DFT results

C7H6AgClO3 [#15]; r2SCAN+rVV10; H–O nearest-neighbor distance: 0.98 angstrom; H–C nearest-neighbor distance: 1.08 angstrom; C–O nearest-neighbor distance: 1.27 angstrom; closest C–C contact distance: 1.38 angstrom; C–Cl nearest-neighbor distance: 1.73 angstrom; Ag–O nearest-neighbor distance: 2.10 angstrom
Hg2Pt [#123]; r²SCAN; Pt–Hg nearest-neighbor distance: 2.80 angstrom
Zn3Pd12Mo [#123]; r²SCAN; Pd–Zn nearest-neighbor distance: 2.70 angstrom; Mo–Pd nearest-neighbor distance: 2.72 angstrom; closest Pd–Pd contact distance: 2.72 angstrom
NpRb2I4Br2 [#12]; r2SCAN+U; Np–Br nearest-neighbor distance: 2.75 angstrom; Np–I nearest-neighbor distance: 3.01 angstrom; Rb–Br nearest-neighbor distance: 3.51 angstrom
C7H10N2O2 [#2]; r2SCAN+rVV10; C–H nearest-neighbor distance: 1.08 angstrom; C–O nearest-neighbor distance: 1.23 angstrom; closest C–C contact distance: 1.36 angstrom; C–N nearest-neighbor distance: 1.37 angstrom
KLi3FeC6O12 [#15]; r2SCAN+U; C–O nearest-neighbor distance: 1.24 angstrom; Li–O nearest-neighbor distance: 2.00 angstrom; Fe–O nearest-neighbor distance: 2.12 angstrom; K–O nearest-neighbor distance: 2.99 angstrom
YRuRh2B [P4/mmm]; r²SCAN; Rh–B nearest-neighbor distance: 2.08 angstrom; Ru–B nearest-neighbor distance: 2.10 angstrom; Y–Ru nearest-neighbor distance: 2.94 angstrom
Rb5OBrCl2 [#71]; r2SCAN+rVV10; Rb–O nearest-neighbor distance: 2.62 angstrom; Rb–Cl nearest-neighbor distance: 3.23 angstrom; Rb–Br nearest-neighbor distance: 3.75 angstrom